- additional O atom in a-TaC, neglecting quantum-mechanical tunneling, mean for the set of cells: PBEsol + harmonic transition-state theory on rescaled r2SCAN geometries and vibrations (remark: not checked against measurements; the glass itself settled at a site, which makes this unsure; a most stable site has a host atom moved to another place, and a lower one may have been missed; a site's energy may be too low, if the glass itself settled; for H in metallic glasses such barriers are mostly above the measured ones; a learned potential made the glass; may be off by several orders of magnitude) log10 of the diffusivity in m²/s (25 °C) -66.5, log10 of the diffusivity in m²/s (100 °C) -54.5, log10 of the diffusivity in m²/s (400 °C) -33.2
- HfSiO4 [I41/amd], phosphorus-aluminum pair (P_Si–Al_Si), charge -1, spin 1/2, about C1 symmetry, nucleus: Hf with 8 O at 2.10 to 2.27 Å, 3.49 Å from the atom with the most spin: r2SCAN on HSE06 geometries (remark: this charge is never the stable one) net spin on the atom (in its Voronoi cell) 0.010 electrons
- O vacancy with 2 N in place of 2 O beside it near the interface of orthorhombic Hf0.5Zr0.5O2(100) on amorphous SiO2, 0.3 Å deep in the o-phase Hf0.5Zr0.5O2, relative to interface 1: HSE06 (remark: one site in one model; a metastable level; a nearby site is lower; a lower state of another sort isn't counted; includes a wider rearrangement of the stack; this method missed its lab check) transition level above valence band of orthorhombic Hf0.5Zr0.5O2 (+4/+3) 0.84 eV
- bare α-Al2O3(0001), band of the symmetric Si-C stretch of CH3 bonded to Si (one mode per cell) at the reacting site after the step SiMe2(NMe2)2 → SiMe2(NMe2)* + NMe2*, 1.4 nm² cell: rev-vdW-DF2 (remark: other bonds also changed, which the equation doesn't show; the product may have lower forms) mean length of the stretching bonds 1.854 Å
- amorphous In-Ga-Zn-O (In:Ga:Zn = 3:2:1), O atom (bonded to 2 In and 1 Zn; to 2 In and 2 Zn without the defect; 1.73 Å from the defect) at interstitial H (charge -1; as a hydroxyl; nearest metals Zn at 2.2 Å, Zn at 2.4 Å, Zn at 2.5 Å, In at 3.0 Å and In at 3.1 Å): r2SCAN (remark: not checked against measurements; a learned potential made the glass; the structure isn't a minimum in HSE06; it may ionize in a larger cell; metals trap two of the electrons, and in HSE06 such forms are almost never as stable as charge +1; without the cell's charged background, about 0.2 eV higher per unit of positive charge; with the core hole its sign may differ) initial-state O 1s binding-energy shift (relative to its element's mean in the defect-free film) -0.46 eV, initial-state O 1s binding-energy shift (relative to the same atom without the defect) -0.15 eV
- amorphous In-Zn oxide (In:Zn = 5:1), O atom (neighbours In at 2.10 Å (which has 5 O), In at 2.17 Å (6 O), In at 2.24 Å (6 O), In at 2.26 Å (6 O)), defect-free, quenched sample 4, 1 eV broadening, energy scale calibrated to ZnO's measured peak: r2SCAN with half a core hole (remark: such values missed their lab check; a learned potential made the glass) onset of the O K-edge absorption (where the cross-section reaches 0.25 Mb) 531.31 eV, centroid of the O K-edge absorption (over 528 to 548 eV) 538.33 eV, peak energy of the O K-edge absorption (1st of 3 peaks) 533.3 eV, peak energy of the O K-edge absorption (2nd of 3 peaks) 538.7 eV, peak energy of the O K-edge absorption (3rd of 3 peaks) 541.1 eV
- TiSi2 [Cmcm], hafnium-for-silicon substitution, lowest-energy inequivalent site: r2SCAN Bader charge of Hf 0.91 e, magnetic moment of Hf 0 μB, relaxation volume 13.2 Å³, shortest Hf-Si distance 2.67 Å, shortest Hf-Ti distance 2.71 Å
- Ge atom occupying an Ta site in amorphous TaB2, mean across local environments, one per site: RPBE on r2SCAN geometries (remark: not checked against measurements; a learned potential made the glass; some hops end in hardly any well; sites were chosen for an easy hop of the host's atom) barrier to hop into a neighbouring Ta vacancy 0.48 eV
- P adlayer on the Al-terminated NiAl(100) surface, cell cross-section 1.0 nm^2: optB88-vdW//rev-vdW-DF2 (remark: not checked against measurements) mean formation energy per adsorbate (14.1 per nm², against PH3(g) and H2(g)) -0.61 eV
- 3C-SiC [F-43m], Ir on Si's site, net spin 0 μB at charge +1 and 1 μB at charge 0: HISS + one-dimensional multiphonon theory with HSE06 coupling (remark: the carrier changes its orbital on the way; from an extrapolated curve; near or past the s-wave limit, so it only shows fast capture; such values missed their lab check badly, and real capture can be far faster) direct multiphonon capture cross-section at 300 K (electron capture at charge +1) 1.1e-13 cm²
- Si(110):H with a single H on every topmost Si atom, N atom (in F2HN, which has no bond to the surface; bonded to H and 2 F; donating an H bond to F) of reacted NF3 (split into F2HN (with H from the slab, with no bond to the surface) and F (on Si)), areal coverage of 0.80 per square nanometer: r2SCAN on r2SCAN+rVV10 geometries (remark: other products may be lower) Bader charge of N (ground state) 0.23 e
- pristine Ru(0001), C atom (in C14H18Ru; bonded to H, 2 C and Ru; one of 4 alike) of reacted Ru(EtCp)2 (rearranged), areal coverage of 0.99 per square nanometer: r2SCAN on r2SCAN+rVV10 geometries (remark: other products may be lower) Bader charge of C (ground state) -0.12 e, Bader charge of C (with the core hole, counting its charge) -1.26 e, adsorbate's gain of Bader electrons with the core hole (which overstates the charge transfer) 0.78, range of the initial-state C 1s shifts over the like atoms (highest less lowest) 0.07 eV